{"compound": "SiF₄ adsorbed on the clean m-HfO₂(1̄11) surface", "system": "coverage 0.76 per nm², intact", "method": "ωB97M-V//r2SCAN+rVV10", "remark": "not checked against measurements; at best metastable, as a reacted form is lower in r2SCAN+rVV10", "adsorbate binding energy Eb (more negative = stronger binding) [eV]": -2.14}
{"compound": "HNMe2 adsorbed on α-quartz SiO2(0001) with 9.7 geminal silanols per nm²", "system": "coverage 0.70 per nm², intact", "method": "ωB97M-V//r2SCAN+rVV10", "remark": "the same calculation in r2SCAN+rVV10 missed its lab check", "adsorbate binding energy Eb (more negative = stronger binding) [eV]": -0.64}
{"compound": "trisilylamine adsorbed on bare Si0.5Ge0.5(100), with buckled dimers (p(2×2))", "system": "coverage 0.82 per nm², intact", "method": "ωB97M-V//r2SCAN+rVV10", "remark": "the same calculation in r2SCAN+rVV10 missed its lab check; one random arrangement of the alloy; at best metastable, as a reacted form is lower in r2SCAN+rVV10", "adsorbate binding energy Eb (more negative = stronger binding) [eV]": -1.33}
{"compound": "ZnEt2 adsorbed on bare rutile TiO2(110)", "system": "coverage 0.87 per nm², intact", "method": "rev-vdW-DF2//r2SCAN+rVV10", "remark": "not checked against measurements; depends on the slab's thickness; at best metastable, as a reacted form is lower in r2SCAN+rVV10", "adsorbate binding energy Eb (more negative = stronger binding) [eV]": -0.76}
{"compound": "HCl on a-Si₃N₄ with 4.3 NH₂ and 4.3 NH per nm²", "system": "coverage 0.86 per nm², intact", "method": "RPA+rSE@PBEsol//r2SCAN+rVV10", "remark": "not checked against measurements; one small patch, and a learned potential made the glass; the surface is metastable, as it has a lower form; at best metastable, as a reacted form is lower in r2SCAN+rVV10", "adsorbate binding energy Eb (more negative = stronger binding) [eV]": -0.23}
{"compound": "Al(CH₃)₃ adsorbed on Mo(110) already carrying 10.7 F adatoms per square nanometre", "system": "1.12 nm² cell", "method": "r2SCAN+rVV10//rev-vdW-DF2", "remark": "the same calculation in rev-vdW-DF2 missed its lab check on clean surfaces; the layer rearranges into a higher form than its reference, and a lower one may exist; the layer has a lower arrangement that the search missed", "adsorption energy ΔE_ads (exothermic negative) [eV]": -1.80}
{"compound": "(3-aminopropyl)triethoxysilane adsorbed on Ru(0001), with a full layer of H in fcc hollows", "system": "coverage 0.63 per nm², intact", "method": "vdW-DF2", "remark": "not checked against measurements; at best metastable, as a reacted form is lower in r2SCAN+rVV10", "adsorbate binding energy Eb (more negative = stronger binding) [eV]": -0.95}
{"compound": "adsorbed CF₃ on unpassivated Si(100) with a p(2×2) buckled-dimer reconstruction", "system": "coverage 0.85 per nm², intact", "method": "RPBE-D3//r2SCAN+rVV10", "remark": "the same calculation in r2SCAN+rVV10 missed its lab check; at best metastable, as a reacted form is lower in r2SCAN+rVV10", "adsorbate binding energy Eb (more negative = stronger binding) [eV]": -2.55}
{"compound": "H₂S adsorbed at the bare (100) facet of TiN", "system": "coverage 0.86 per nm², intact", "method": "rev-vdW-DF2", "remark": "the same calculation in r2SCAN+rVV10 missed its lab check; the program warned about an electronic state", "adsorbate binding energy Eb (more negative = stronger binding) [eV]": -0.52}
{"compound": "Ti(OtBu)4 adsorbed on hydroxylated α-Al2O3(0001), with 15.3 bridging OH per nm²", "system": "coverage 0.73 per nm², intact", "method": "HSE06-D3//r2SCAN+rVV10", "remark": "not checked against measurements", "adsorbate binding energy Eb (more negative = stronger binding) [eV]": -1.25}
{"compound": "H adatom on clean GaSb(110)", "system": "coverage 0.63 per nm²", "method": "r2SCAN+rVV10", "remark": "this method missed its lab check; a self-trapped state could be lower; the gap nearly closes, so it's sensitive to the cell and method", "adsorbate binding energy Eb (more negative = stronger binding) [eV]": -1.85, "E_ads (vs. ½ H₂) [eV]": 0.49}
{"compound": "TiCl₄ adsorbed on the clean Ta(110) surface", "system": "coverage 0.81 per nm², intact", "method": "RPA@PBEsol//r2SCAN+rVV10", "remark": "not checked against measurements", "adsorbate binding energy Eb (more negative = stronger binding) [eV]": -4.34}
{"compound": "adsorbed SF₆ on amorphous InGaZnO₄ at an OH coverage of 6.9 groups per nm²", "system": "coverage 0.86 per nm², intact", "method": "ωB97M-V//r2SCAN+rVV10", "remark": "not checked against measurements; one small patch, and a learned potential made the glass; the surface is metastable, as it has a lower form", "adsorbate binding energy Eb (more negative = stronger binding) [eV]": -0.39}
{"compound": "CH₄ adsorbed at the bare (110) facet of RuAl", "system": "coverage 1.00 per nm², intact", "method": "rev-vdW-DF2", "remark": "the same calculation in r2SCAN+rVV10 missed its lab check", "adsorbate binding energy Eb (more negative = stronger binding) [eV]": -0.20}
{"compound": "ZrCl₄(ads) on bare β-phase Mo₂N(001)", "system": "coverage 0.69 per nm², intact", "method": "vdW-DF2", "remark": "the same calculation in r2SCAN+rVV10 missed its lab check; the surface is metastable, as it has a lower form", "adsorbate binding energy Eb (more negative = stronger binding) [eV]": -2.80}
{"compound": "TiCl4 adsorbed on bare monoclinic ZrO2(-111)", "system": "coverage 0.75 per nm², intact", "method": "ωB97M-V//r2SCAN+rVV10", "remark": "not checked against measurements", "adsorbate binding energy Eb (more negative = stronger binding) [eV]": -3.29}